Hg5Se3Te2 [Imm2], (010) surface, 11.1 Å film; HSEsol; conduction band minimum below the vacuum level: 4.71 eV
Nb₂MoReSe₈ [#25]; optB88-vdW; density of states within about 0.4 eV of the Fermi energy: 0.506 states/eV per atom
Y₄Au₃Zn [#123], (110) slab, film thickness 5.0 Å; r2SCAN+SOC (remark: doubtful: it includes the strain energy of another functional's geometry); surface energy γ: 1.11 J m-2
KTlAu2Te2 [P-3m1], (11-20) surface, 9.3 Å film; HSE06 hybrid DFT; calculated band-gap energy: 2.14 eV
NaAuO₂ [#63], neutral O interstitial, periodic cell with 48 atoms; DFT (PBEsol); calculated widest gap in the density of states around EF: 1.211 eV; calculated electronic gap between occupied and empty levels: 1.211 eV
Hf₂CrB₆ [#191], (101̄0) slab, film thickness 13.8 Å; DFT (PBEsol); avg. NN distance rNN: 1.952 Å; distance between the top and bottom atomic planes of the slab: 12.38 Å; shortest interatomic distance d_min: 1.639 Å
Ti₈In [#139], (100) slab, film thickness 13.3 Å; DFT (PBEsol); surface energy γ: 2.30 J m-2
Cs₂PdI₂Br₄ [#139], Te on the Br site, site fraction 1/16; HSE06 hybrid DFT (remark: doubtful: it includes the strain energy of another functional's geometry); substitution energy: 1.90 eV
TaW₂Mo₃C₃ [#8], neutral Mo vacancy (site 2 of 3), pure-element reservoirs, 27-atom supercell; PET-OMat-S (machine-learned potential); formation energy E_f: 2.66 eV
Ti₃TaAl₄ [#12], neutral Ti-on-Al antisite (site 2 of 2), periodic cell with 32 atoms; DFT (PBEsol); density of states within about 0.4 eV of the Fermi energy: 0.800 states/eV per atom
CaPbMo₂O₈ [#82]; r2SCAN meta-GGA; hole effective mass (harmonic mean over directions): 1.865 m_0; G_Hill: 33.59 GPa; VRH Young's modulus: 88.29 GPa; alloy formation enthalpy from the I41/a parent compounds CaMoO₄ and PbMoO₄: 10.12 meV per atom; polycrystalline Poisson's ratio ν (Hill average): 0.314; vL (polycrystal): 4.707 km/s
Sc₄Sb₃Se [#65], neutral Sb-on-Sc antisite (next to 4 Sb and 2 Se), periodic cell with 32 atoms; DFT (PBEsol); density of states within about 0.4 eV of the Fermi energy: 0.337 states/eV per atom
Ni₆Ge₂Si [#189], (101̄0) slab, film thickness 11.1 Å; DFT-LDA; E_vac − EF: 4.94 eV
Ba₃Sc₂NbO₉ [#164]; TM; density of states within about 0.4 eV of the Fermi energy: 0.550 states/eV per atom
KNa₂BiBr₆ [#146], Li on the Na site (site 2 of 2), site fraction 1/6; PET-OMat-S (machine-learned potential); substitution energy: 0.23 eV
Rh₂NiAl [#225]; PET-OMat-S (machine-learned potential); B0: 203 GPa
RbNa2Au3Bi2 [R-3m]; DFT (PBEsol); heat of formation: -0.30 eV/atom
ScZrZn₂ [#225], (110) slab, film thickness 11.6 Å; r2SCAN meta-GGA; avg. NN distance rNN: 2.829 Å; distance between the top and bottom atomic planes of the slab: 9.612 Å; shortest interatomic distance d_min: 2.793 Å
L12 VRh₃, Co on the vanadium site, site fraction 1/8; HSE06 hybrid DFT; substitution energy: 1.49 eV
CsK₂Br₃ [#71]; HISS; calculated smallest direct gap: 5.922 eV
AsSBr [P21/m]; r2SCAN+D3(BJ); lattice parameter a: 6.253 Å; b: 3.712 Å; unit cell dimension c: 6.598 Å
Sr2CaAg2Al7 [C2/m]; r2SCAN meta-GGA; lattice parameter a: 9.893 Å; b: 5.714 Å; unit cell dimension c: 9.652 Å
Mg2SiO4 [Cmc21], Bi substituting for Mg (4-fold site), 1 in 20; r2SCAN+D4; calculated widest gap in the density of states around EF: 2.676 eV; calculated electronic gap between occupied and empty levels: 1.479 eV [experimental value: undoped Mg2SiO4 (forsterite, Pnma): optical gap = 7.5 eV (single crystal, onset of absorption, possibly excitonic, band gap may be higher, optical transmission)]
ordered Cd₀.₇₅Hg₀.₂₅Se [#31], (110) slab, film thickness 11.3 Å; DFT-LDA; ionization energy: 5.81 eV
Sr2MnTeO6 [I4/m], (100) surface, 5.6 Å film; SevenNet-0 (machine-learned potential) (remark: not the ground state); surface energy γ: 0.84 J m-2
Ba₂Sr₂Pd [#123], neutral Sr vacancy (10-fold site), periodic cell with 30 atoms; r2SCAN meta-GGA; density of states within about 0.4 eV of the Fermi energy: 0.903 states/eV per atom
ordered Rb₀.₅Li₀.₅Cl [#129], (100) slab, film thickness 4.7 Å; WC; ionization energy: 6.32 eV
Hf₂Ge [#140], (101) slab, film thickness 6.1 Å; MS-B86bl; E_vac − EF: 3.28 eV
Cu2ZnSnS4 [I-4]; SOGGA; calculated widest gap in the density of states around EF: 0.211 eV; calculated electronic gap between occupied and empty levels: 0.211 eV
GeTe2 [I-42d], (110) surface, 6.2 Å film; DFT (PBEsol); avg. NN distance rNN: 2.671 Å; distance between the top and bottom atomic planes of the slab: 4.077 Å; shortest interatomic distance d_min: 2.612 Å
CaPt₃P [#107], (100) slab, film thickness 4.0 Å; r2SCAN+SOC; calculated band-gap energy: 0.00 eV [experimental value: bulk CaPt3P (antiperovskite-based tetragonal, P4/nmm): band gap = 0 eV (a metal, no gap)]
Pd₂AuSnSb [#156], Al on the Sn site, site fraction 1/6; r2SCAN+rVV10+SOC; density of states within about 0.4 eV of the Fermi energy: 0.360 states/eV per atom